Simulation summary

1. Zn6HfO8 (Fm-3m): SevenNet-l3i5 (machine-learned potential) arithmetic mean of the Voigt and Reuss shear moduli 45.18 GPa, aggregate Young's modulus Y (VRH) 122.3 GPa, elastic stiffness c11 178.0 GPa, elastic stiffness c12 119.5 GPa, elastic stiffness c44 60.48 GPa, Voigt-Reuss-Hill Poisson ratio ν_VRH 0.353
2. ordered Mn2In0.5Al0.5 (Cmmm): r²SCAN (remark: without LO-TO splitting) maximum zone-center phonon frequency (no LO-TO splitting) 349 cm⁻¹